First-principles data

Crystal	Space group	Case	Theory	Result
AlHfZn	I4mm, no. 107	-	OFR2	average DOS within approximately ±0.2 eV of the Fermi level 0.514 states/eV per atom; mean magnitude of the group velocity on the Fermi surface 5.137 10⁵ m/s
Cu3In	Pm-3m	on the lattice of Cu3Al	HSE06	average DOS within approximately ±0.2 eV of the Fermi level 0.219 states/eV per atom; mean magnitude of the group velocity on the Fermi surface 14.45 10⁵ m/s
TaRhIr2	P4/mmm, no. 123	-	r2SCAN+rVV10+SOC	average DOS within approximately ±0.2 eV of the Fermi level 0.353 states/eV per atom; mean magnitude of the group velocity on the Fermi surface 6.207 10⁵ m/s
Sc2Ir	I4/mmm, no. 139	-	PBEsol	average DOS within approximately ±0.2 eV of the Fermi level 1.010 states/eV per atom; mean magnitude of the group velocity on the Fermi surface 2.981 10⁵ m/s; G_Hill 44.68 GPa; E_Hill 114.8 GPa; elastic constant C11 181.6 GPa; elastic constant C12 31.15 GPa
LaLuZrGa2	I-4m2, no. 119	-	r2SCAN+SOC	average DOS within approximately ±0.2 eV of the Fermi level 0.983 states/eV per atom
Sr4PtAu	P4/mmm, no. 123	-	PBEsol	average DOS within approximately ±0.2 eV of the Fermi level 0.613 states/eV per atom; G_Hill 9.69 GPa; E_Hill 26.38 GPa; elastic constant C11 45.20 GPa; elastic constant C12 36.70 GPa; elastic constant C13 13.37 GPa
TaNiSi	F-43m, no. 216	+1% biaxial strain in the (001) plane	r²SCAN	average DOS within approximately ±0.2 eV of the Fermi level 0.701 states/eV per atom; mean magnitude of the group velocity on the Fermi surface 3.947 10⁵ m/s; polarization-averaged intraband plasma energy 4.695 eV; free-carrier plasma energy in the ab plane 4.673 eV; Drude plasma energy ħω_p along the c axis 4.738 eV; direction-averaged ρλ 9.528 10⁻¹⁶ Ω m²
Ti5Ta	P-62m, no. 189	-	optB88-vdW	average DOS within approximately ±0.2 eV of the Fermi level 1.494 states/eV per atom